Calculated properties

1. Au5ZnSb (No. 123): r2SCAN meta-GGA shortest Au–Au bond length 2.85 Å, closest Au–Zn contact distance 2.85 Å, closest Au–Sb contact distance 2.91 Å
2. YAsSe4 (P-1): r2SCAN+rVV10 closest As–Se contact distance 2.29 Å, closest Y–Se contact distance 2.85 Å
3. Pd8CuAs2 (No. 8): r2SCAN meta-GGA closest Pd–As contact distance 2.45 Å, closest Pd–Cu contact distance 2.55 Å
4. Fr2Rh3O4 (Fmmm): r2SCAN meta-GGA closest Rh–O contact distance 2.03 Å, closest Fr–O contact distance 3.26 Å
5. NbMn2Pt (No. 123): r2SCAN meta-GGA closest Mn–Pt contact distance 2.71 Å, closest Nb–Mn contact distance 2.71 Å
6. half-Heusler ThPtSn: r2SCAN meta-GGA closest Pt–Sn contact distance 2.94 Å, closest Th–Pt contact distance 2.94 Å
7. TaV2Mo6 (No. 2): r2SCAN meta-GGA shortest V–V bond length 2.62 Å, closest V–Mo contact distance 2.64 Å, shortest Mo–Mo bond length 2.69 Å, closest Ta–Mo contact distance 2.71 Å
8. Sr2Au7In (No. 115): r2SCAN meta-GGA shortest Au–Au bond length 2.68 Å, closest Au–In contact distance 2.84 Å, closest Sr–Au contact distance 3.24 Å
9. Sr6AsN2I3 (No. 12): r2SCAN+rVV10 closest Sr–N contact distance 2.68 Å, closest Sr–As contact distance 3.00 Å, closest Sr–I contact distance 3.31 Å
10. CsBiS2 (No. 166): r2SCAN+rVV10 closest Bi–S contact distance 2.85 Å, closest Cs–S contact distance 3.45 Å
11. ScNiPdSi3 (I4/mmm): r2SCAN meta-GGA closest Ni–Si contact distance 2.20 Å, closest Pd–Si contact distance 2.46 Å, closest Sc–Si contact distance 2.91 Å
12. K2TlUBr8 (No. 10): r2SCAN+U closest U–Br contact distance 2.76 Å, closest Tl–Br contact distance 2.79 Å, closest K–Br contact distance 3.21 Å
13. C4H10CdN6OS2 (No. 13): r2SCAN+rVV10 closest O–H contact distance 0.98 Å, closest N–H contact distance 1.01 Å, closest C–N contact distance 1.16 Å, closest C–S contact distance 1.73 Å, closest Cd–C contact distance 2.22 Å
14. K6I5Br (No. 12): r2SCAN+rVV10 closest K–Br contact distance 3.35 Å, closest K–I contact distance 3.46 Å
15. SrAg2SiSe2S2 (C2): r2SCAN meta-GGA closest Si–S contact distance 2.13 Å, closest Si–Se contact distance 2.28 Å, closest Ag–S contact distance 2.50 Å, closest Sr–Se contact distance 3.21 Å
16. La2Rh2Ga3 (No. 12): r2SCAN meta-GGA closest Rh–Ga contact distance 2.59 Å, closest La–Rh contact distance 2.87 Å
17. Nb2WMo2 (No. 63): r2SCAN meta-GGA closest W–Mo contact distance 2.69 Å, closest Nb–Mo contact distance 2.76 Å
18. PtAu2Zn3 (No. 123): r2SCAN meta-GGA closest Pt–Zn contact distance 2.65 Å, closest Au–Zn contact distance 2.75 Å
19. Ag3Br5 (P-1): r2SCAN+rVV10 closest Ag–Br contact distance 2.52 Å, shortest Br–Br bond length 2.58 Å
20. Cs2CaPd3F12 (R-3m): r2SCAN meta-GGA closest Pd–F contact distance 2.00 Å, closest Ca–F contact distance 2.25 Å, closest Cs–F contact distance 3.19 Å
21. GdPtSb (F-43m): r2SCAN meta-GGA closest Gd–Pt contact distance 2.87 Å, closest Pt–Sb contact distance 2.87 Å
22. C15 CuBe2: r2SCAN meta-GGA shortest Be–Be bond length 2.11 Å, closest Cu–Be contact distance 2.47 Å
23. In4CrBr7 (No. 12): r2SCAN+U+rVV10 closest Cr–Br contact distance 2.54 Å, closest In–Br contact distance 2.85 Å
24. Cu3SbS3 (No. 14): r2SCAN meta-GGA closest Cu–S contact distance 2.24 Å, closest Sb–S contact distance 2.45 Å
25. YRh2P2 (No. 129): r2SCAN meta-GGA closest Rh–P contact distance 2.31 Å, closest Y–P contact distance 3.07 Å
26. Pd8Ge2P (No. 12): r2SCAN meta-GGA closest Pd–P contact distance 2.39 Å, closest Pd–Ge contact distance 2.40 Å
27. Sr2ScPt4Al3 (No. 115): r2SCAN meta-GGA closest Pt–Al contact distance 2.52 Å, closest Sc–Pt contact distance 2.67 Å, closest Sr–Pt contact distance 3.34 Å
28. KGeSe3 (No. 2): r2SCAN+rVV10 closest Ge–Se contact distance 2.28 Å, closest K–Se contact distance 3.31 Å
29. Tc2O3F3 (No. 148): r2SCAN meta-GGA closest Tc–O contact distance 1.79 Å, closest Tc–F contact distance 2.03 Å
30. CuGa2Se3Br (Cm): r2SCAN+rVV10 closest Cu–Se contact distance 2.36 Å, closest Ga–Br contact distance 2.36 Å, closest Ga–Se contact distance 2.40 Å
31. Sr3Rh2Ga9 (Immm): r2SCAN meta-GGA closest Rh–Ga contact distance 2.51 Å, shortest Ga–Ga bond length 2.65 Å, closest Sr–Ga contact distance 3.20 Å
32. RbSrF3 (No. 127): r2SCAN meta-GGA closest Sr–F contact distance 2.39 Å, closest Rb–F contact distance 2.90 Å